| crystal | symmetry | case | theory | remark | result |
|---|---|---|---|---|---|
| shorted capacitor of monoclinic (P21/c) HfO2 (001) between RuAl(110) electrodes | - | 8 cation planes thick, clamped to the polar phase's lattice, twofold axis a along the polar phase's long axis, CsCl-type RuAl strained to fit the film, abrupt single-domain model | LDA on r2SCAN+rVV10 geometries | not checked against measurements | change in the capacitor's total energy on going from the polar film to this phase -36 meV per formula unit; interface-and-field contribution to the energy relative to the polar capacitor 0.09 J m⁻² |
| Si(111), with one H on each top Si atom, then modified (H replaced by I: 2.6 per nm²) | - | recoil ejection of I from the surface, kick along the outward normal to the I atom, which has 1 I-Si bond to the surface and is outermost, 1.15 nm² cell at 0 K | HSE06 on r2SCAN geometries | the same calculation in r2SCAN missed its lab check on differences between elements' cohesive energies | frozen-geometry removal energy E_rem of neutral I 3.07 eV |
| amorphous In-Zn-O with In:Zn = 1:1 | - | O atom (bonded to 2 In and 2 Zn; 2.79 Å from the defect) at an O vacancy holding one H (charge -1; as H on metal; the missing O was bonded to 1 In and 2 Zn; nearest metals Zn at 1.8 Å, In at 2.4 Å, Zn at 2.4 Å, In at 3.4 Å and Zn at 3.7 Å) | LAK on r2SCAN geometries | such values missed their lab check; a learned potential made the glass; it may ionize in a larger cell; metals trap two of the electrons, and in HSE06 such forms are almost never as stable as charge +1 | ¹⁷O quadrupolar coupling constant C_Q -3.42 MHz |
| monoclinic O2Zr | - | Zr self-interstitial, total magnetic moment 0 μB for q = 0 and 1 μB for q = -1, metastable configuration at q = 0 | HISS | a lower electronic state was found; such values missed their lab check | vertical optical transition energy for electron ionization at q = -1 1.34 eV |
| a shorted capacitor of polar (Pca21) Hf0.5Zr0.5O2 (001) between Ti-ended TiN(111) electrodes | - | 8 cation planes thick, ordered alloy, rock-salt TiN strained to fit the film, abrupt single-domain model, polarization counted from cubic fluorite, with Ta in place of all the outermost cations and 1/2 O added for each outermost cation at its top interface, polarized away from the top interface | r2SCAN+rVV10 | not checked against measurements; the film became distorted at an interface | normalized out-of-plane polarization P/P_bulk in the middle of the film 83 % |
| H_Si in RhSi(011) (MnP type, Si termination, depth 2.6 Å) | - | c > a > b cell setting | rev-vdW-DF2 | this method missed its lab check on pure metals | ΔE_sub for H replacing Si, gas-phase ½ H2 and solid Si references 2.49 eV; E_seg (vs. equivalent site 4.2 Å deep, negative when this site is preferred) -0.09 eV |
| one Se atom on free-standing monolayer 1H-MoS2 with two S vacancies, one in each face and as close as they can be | - | where it lands | HSE06-D3(BJ) on r2SCAN+rVV10 geometries | - | calculated zone-center energy gap in a periodic sheet of 79 atoms 1.70 eV |
| amorphous Cu50Zr50 with one added Sn atom | - | initially placed in the largest voids and relaxed, averaged over sites | RPBE on r2SCAN geometries | not checked against measurements; a learned potential made the glass; other atoms move most in some hops | solution energy at the saddle point of the lowest-barrier hop, relative to bulk Sn 0.65 eV |
| Gd,Ti-codoped m-Hf0.5Zr0.5O2 (P21/c), 6.25% Gd and 3.12% Ti per cation site, compensating V_O on 1.56% of O sites | - | cell and ions relaxed to zero stress, single Zr15Hf14Gd2TiO63 SQS cell | DFT-LDA | not checked against measurements | direction-averaged optical permittivity 5.13 |
| CHCHNH adsorbed on the Al-terminated NiAl(100) surface | - | - | r2SCAN+rVV10//rev-vdW-DF2 | the same calculation in rev-vdW-DF2 missed its lab check | E_form (ref. CH4(g), NH3(g), H2(g)) 0.80 eV |
| gas-phase reaction WCl5 + cyclo[OSiH2OSiH2OSiH2OSiH2] → W(OSiH2OSiH2OSiH2OSiH2Cl)Cl4 | - | second reactant: a molecular model of a siloxane ring of four Si; surface modeled: silica | r2SCAN-D4//ωB97X-D3(BJ) | not checked against measurements; the new group bends back onto the metal, which a surface may not allow; strong spin-orbit coupling is left out | reaction enthalpy ΔHr (298 K) -49.3 kJ mol⁻¹ |
| gaseous Sn(OH)(OiPr) | - | name: hydroxo(isopropoxo)tin | binary-encounter-Bethe (BEB) theory on Hartree-Fock orbitals with an ωB97M-V threshold | this method missed its lab check | peak electron-impact TICS 14.7 Å² |
| gas-phase oxidative addition Ir(EtCp)(CO) + SiH2Cl2 → Ir(SiH2Cl)(EtCp)Cl(CO) | - | - | ωB97X-D3(BJ) | - | Hirshfeld charge on Ir in the product 0.12 e |
| N diffusion along the Σ11 (332)[1-10] symmetric tilt grain boundary in bcc Mo | - | - | RPBE | the same calculation in r2SCAN missed its lab check | migration activation energy Em of the N interstitial along [1-10] 1.90 eV; migration activation energy Em of the N interstitial along [11-3] 1.36 eV |
| MFM capacitor at V = 0 (film: Pca21 ZrO2 (001), both electrodes: Mo (110)) | - | 8 cation planes thick, bcc Mo strained to fit the film, abrupt single-domain model, polarization counted from cubic fluorite, with 1/2 O added and 1/2 H added for each outermost cation at its top interface, polarized toward the top interface | LDA on r2SCAN+rVV10 geometries | the same calculation in HSE06 missed its lab check | electron Schottky barrier height with polarization pointing away from the interface 1.14 eV; conduction-band offset from the electrode Fermi level (P toward the interface) 1.08 eV; hole Schottky barrier height with polarization pointing away from the interface 2.67 eV; Schottky barrier for holes ΦBp (P toward the contact) 2.73 eV |
| Cl on O's site in amorphous InGaZnO4 of low density (4.75 g/cm³) | - | at an O site originally bonded to Zn at 2.06 Å, In at 2.07 Å, In at 2.09 Å | HSE06 (relaxed in HSE06) | a learned potential made the glass; not checked against measurements; one site in one model; one of its charges may have a lower form; the ion has left its site, so it's more like an interstitial near a neutral vacancy; includes a lasting rearrangement of the glass | (+1/-1) CTL below the CBM 0.09 eV |
| Re at the Σ3 (112)[1-10] symmetric tilt grain boundary in fcc Cu | - | substituting on the most compressed Cu site, one solute atom per 0.63 nm² | DFT (r2SCAN) | this method missed its lab check | segregation energy ΔE_seg from a bulk Cu substitutional site (negative if bound) 0.22 eV |
| α-cristobalite SiO2(101) surface with 4.9 NH2 groups per nm² | - | etch step (*O)2SiF2 + HF(g) + HF(g) → (*O)SiF3 + *OH + HF(g) (HF breaking the Si-O back bond, with a second HF as the proton's relay; once the site has reacted with 1 HF), in-plane cell area of 1.63 nm² | HSE06-D3(BJ)//r2SCAN+rVV10 | r2SCAN+rVV10 missed its lab check on barriers; a higher saddle may lie on the way; the surface is metastable, as it has a lower form | Ea (from the adsorbed state) 1.49 eV; transition-state energy relative to the separated reactants 0.23 eV; reverse barrier height measured from the adsorbed product state 0.84 eV |
| a shorted capacitor of polar (Pca21) Hf0.5Zr0.5O2 (111) between Ru(0001) electrodes | - | 6 cation planes thick, ordered alloy, hcp Ru strained to fit the film, abrupt single-domain model, polarization counted from cubic fluorite, with Ge in place of all the outermost cations at its top interface, polarized toward the top interface | PBEsol on r2SCAN+rVV10 geometries | the same calculation in HSE06 missed its lab check; the film became distorted at an interface | electron Schottky barrier height with polarization pointing away from the interface 1.56 eV; conduction-band offset from the electrode Fermi level (P toward the interface) 2.00 eV; hole Schottky barrier height with polarization pointing away from the interface 2.44 eV; Schottky barrier for holes ΦBp (P toward the contact) 2.01 eV |
| the aqueous cleavage of the W-O bond of WO2(OH)-OWO2OH (a cluster model of WO3) by F⁻ | - | 3 further explicit waters, etchant at 1 mol/L, a path on which the metal first binds the new group | ωB97M-V/C-PCM//B3LYP-D4 | this method missed its lab check; the change with temperature is unreliable; rough, as its top isn't a saddle; the metal has fewer neighbors than in many solids, so may react far more easily than its film; the metal may hold too few waters; ωB97M-V's barriers on metals are below measured ones; forms with a further bridge, which can be much lower, were left out | log₁₀(k_TST/s⁻¹) per bond (80 °C, [etchant] = 1 M) 8.9 |
| amorphous In-Ga-Zn oxide (In:Ga:Zn = 5:1:3) | - | In atom (bonded to 6 O; 3.44 Å from the defect) at an O vacancy holding one H (charge -1; as H on metal; the missing O was bonded to 3 In and 1 Zn; nearest metals In at 1.6 Å, In at 2.0 Å, Zn at 2.1 Å, In at 2.7 Å and In at 3.4 Å) | DFT (r2SCAN) | such values missed their lab check, which had only other elements; a learned potential made the glass; it may ionize in a larger cell; metals trap two of the electrons, and in HSE06 such forms are almost never as stable as charge +1 | indium-115 quadrupolar coupling C_Q -192 MHz; EFG asymmetry parameter η 0.52 |
| a-InGaZnO (In:Ga:Zn = 10:1:1) | - | O atom (bonded to 3 In and 1 Ga; 3.07 Å from the defect) at interstitial H (charge -1; as H on metal; nearest metals In at 1.8 Å, Zn at 2.7 Å, In at 2.9 Å, In at 3.3 Å and Ga at 3.3 Å) | DFT (r2SCAN) | such values missed their lab check; a learned potential made the glass; the structure isn't a minimum in HSE06; usually not the lowest form at this charge | ¹⁷O quadrupolar coupling constant C_Q -2.64 MHz; EFG asymmetry parameter η 0.15 |
| rutile GeO2 | - | Si-for-Ge substitution adjacent to a Si-for-Ge substitution, charge 0, atom: Si with 6 O at 1.79 to 1.88 Å, part of the defect | HSE06 ΔSCF on r2SCAN geometries | such values missed their lab check; the frozen core may make Si's shifts 10 to 20% too large | Si 2p XPS chemical shift vs. Si on the Ge site (q = 0) 0.03 eV |
| ordered Hf0.5Zr0.5O2 | Pc | W-for-Hf substitution adjacent to an Al-for-Hf substitution, polar orthorhombic phase, Hf and Zr in alternate (001) planes, charge -2, spin 3/2, about C1 symmetry, nucleus: W with 6 O at 2.07 to 2.17 Å, part of the defect and with the most spin | hybrid DFT (HSE06) | - | net unpaired spin inside the atomic Voronoi polyhedron 2.215 electrons; net s-electron spin within the atom's projector augmented-wave sphere 0.122 electrons; Np↑ − Np↓ in the atom's PAW sphere 0.006 electrons; d-orbital spin population in the atom's PAW sphere 2.042 electrons; f component of the site's PAW-sphere spin magnetisation 0.002 electrons |